According to r²SCAN, tetragonal Pt₃Ru₂(001) [I4/mmm] (slab: large) has an E_ads(H) from r2SCAN of -0.75 eV, an E_ads(S) from r2SCAN of -2.543 eV and a r2SCAN adsorption energy of H relative to that of S of 1.79 eV.

According to r²SCAN, orthorhombic ruthenium monoarsenide(011) [Pnma] has an E_ads(H) from r2SCAN of -0.28 eV, an E_ads of CO (r2SCAN) of -1.806 eV and a ΔE(H*) − ΔE(CO*) computed with r2SCAN of 1.53 eV.

According to r²SCAN, tetragonal Pt₂Pd₂Sr₂P₃(114) [I-4m2] (slab: large) has an E_ads(H) from r2SCAN of -0.29 eV, an E_ads(S) from r2SCAN of -0.884 eV and a r2SCAN adsorption energy of H relative to that of S of 0.59 eV.

At the r²SCAN level, cubic SnTi₃C(100) [Pm-3m] shows an E_ads(H) from r2SCAN of -0.752 eV.

At the r²SCAN level, orthorhombic RhNiLa₂(001) [Amm2] shows an E_ads(H) from r2SCAN of -0.80 eV, an E_ads of CO (r2SCAN) of -2.245 eV and a ΔE(H*) − ΔE(CO*) computed with r2SCAN of 1.44 eV.

At the r²SCAN level, full-Heusler TiCo₂Si(110) shows an E_ads(H) from r2SCAN of -0.93 eV, an E_ads(O) from r2SCAN of -1.94 eV and a r2SCAN adsorption energy of H relative to that of O of 1.01 eV.

According to r²SCAN, rhombohedral SnCuAsTe(0001) [R3m] has an E_ads(H) from r2SCAN of 0.49 eV.

At the r²SCAN level, tetragonal Ga₃Ta₅ [I4/mcm] shows an E_ads(H) from r2SCAN of -1.34 eV.

At the r²SCAN level, hexagonal Nb₄FeSe₈(0001) [P6₃/mmc] shows an E_ads(H) from r2SCAN of -0.07 eV, an E_ads of OH (r2SCAN) of -0.942 eV and a ΔE(H*) − ΔE(OH*) computed with r2SCAN of 0.87 eV.

According to r²SCAN, hexagonal zirconium monotelluride(10-10) [P-6m2] (slab: large) has an E_ads(H) from r2SCAN of -1.36 eV.

At the r²SCAN level, Hf3TaGa2 [Fmm2] shows an E_ads(H) from r2SCAN of -1.18 eV.

At the r²SCAN level, Ta5W3 [P4/mmm] shows an E_ads(H) from r2SCAN of -1.063 eV.

At the r²SCAN level, the (011) surface of Zr2V2FeCo [Amm2] shows an E_ads(H) from r2SCAN of -1.14 eV, an E_ads(S) from r2SCAN of -3.67 eV and a r2SCAN adsorption energy of H relative to that of S of 2.52 eV.

According to r²SCAN, monoclinic Rh₂Mg₃Pr₄ [P2/m] has an E_ads(H) from r2SCAN of -0.75 eV.

At the r²SCAN level, tetragonal Al₄V₅(110) [I4/mmm] shows an E_ads(H) from r2SCAN of -0.93 eV, an E_ads(Cl) from r2SCAN of -2.08 eV and a r2SCAN adsorption energy of H relative to that of Cl of 1.15 eV.

According to r²SCAN, monoclinic PdY₂Ge(100) [P2₁/m] has an E_ads(H) from r2SCAN of -0.74 eV, an E_ads(S) from r2SCAN of -3.176 eV and a r2SCAN adsorption energy of H relative to that of S of 2.43 eV.

According to r²SCAN, cubic BiNiHf(111) [F-43m] (slab: large) has an E_ads(H) from r2SCAN of -0.866 eV.

At the r²SCAN level, cubic GaFeCo₂(110) [Fm-3m] shows an E_ads(H) from r2SCAN of -0.76 eV, an E_ads of CH₃ (r2SCAN) of 0.21 eV and a ΔE(H*) − ΔE(CH₃*) computed with r2SCAN of -0.97 eV.

At the r²SCAN level, orthorhombic Ga₃FeMn₂(112) [Cmce] shows an E_ads(H) from r2SCAN of -0.241 eV, an E_ads of CO (r2SCAN) of -1.37 eV and a ΔE(H*) − ΔE(CO*) computed with r2SCAN of 1.13 eV.

At the r²SCAN level, orthorhombic Au₃Pt₂Ce(101) [Imm2] shows an E_ads(H) from r2SCAN of -0.46 eV, an E_ads of CO (r2SCAN) of -1.617 eV and a ΔE(H*) − ΔE(CO*) computed with r2SCAN of 1.16 eV.

At the r²SCAN level, tetragonal Ta₃Te₂(001) [I4/mmm] (slab: large) shows an E_ads(H) from r2SCAN of 0.38 eV.

According to r²SCAN, the (010) surface of CsLaMnSe3 [Cmcm] has an E_ads(H) from r2SCAN of 0.75 eV, an E_ads(N) from r2SCAN of 2.49 eV and a r2SCAN adsorption energy of H relative to that of N of -1.74 eV.

According to r²SCAN, cubic Ni₂₀Fe₃B₆(111) [Fm-3m] has an E_ads(H) from r2SCAN of -0.708 eV, an E_ads of CO (r2SCAN) of -1.93 eV and a ΔE(H*) − ΔE(CO*) computed with r2SCAN of 1.23 eV.

According to r²SCAN, hexagonal InNiSc(11-21) [P-62m] (slab: large) has an E_ads(H) from r2SCAN of -0.903 eV, an E_ads of CO (r2SCAN) of -2.01 eV and a ΔE(H*) − ΔE(CO*) computed with r2SCAN of 1.11 eV.

At the r²SCAN level, tetragonal W₈Nb [I4/mmm] shows an E_ads(H) from r2SCAN of -1.06 eV and a r2SCAN adsorption energy of H relative to that of Cl of 1.34 eV.

According to r²SCAN, the (130) surface of Zr3GaO [Cmcm] has an E_ads(H) from r2SCAN of -1.41 eV.

According to r²SCAN, orthorhombic Al₂CrTi₃(001) [Cmmm] has an E_ads(H) from r2SCAN of -0.89 eV, an E_ads of OH (r2SCAN) of -2.095 eV and a ΔE(H*) − ΔE(OH*) computed with r2SCAN of 1.21 eV.

At the r²SCAN level, hexagonal Hf₃Te₄(10-10) [P6₃/m] shows an E_ads(H) from r2SCAN of -1.49 eV.

At the r²SCAN level, orthorhombic PtOs₂(010) [Cmcm] shows an E_ads(H) from r2SCAN of -0.42 eV, an E_ads(S) from r2SCAN of -2.16 eV and a r2SCAN adsorption energy of H relative to that of S of 1.73 eV.

At the r²SCAN level, orthorhombic Ag₂GeTe₃(101) [Imm2] (slab: large) shows an E_ads(H) from r2SCAN of -0.46 eV, an E_ads of CH₃ (r2SCAN) of -0.14 eV and a ΔE(H*) − ΔE(CH₃*) computed with r2SCAN of -0.32 eV.

At the r²SCAN level, the (001) surface of HfZr4N4 [I4/m] shows an E_ads(H) from r2SCAN of -0.69 eV.

According to r²SCAN, tetragonal MnCu₂SiTe₄(102) [I-42m] (slab: large) has an E_ads(H) from r2SCAN of -0.86 eV, an E_ads of CH₃ (r2SCAN) of -0.67 eV and a ΔE(H*) − ΔE(CH₃*) computed with r2SCAN of -0.19 eV.